Computed values

With r2SCAN, we obtain for H interface diffusion at the Ir(111) ∥ β-Si3N4(0001) CSL interface (25:3 surface unit cells, twist angle 30°, in-plane strain in Si3N4 of 3.2% and 3.2%) (remark: this method missed its lab check; an idealized interface; some host atoms leave their sites in the lowest form) a segregation energy, E_seg, with respect to the most stable bulk site in Ir (negative for attraction) of -2.03 eV.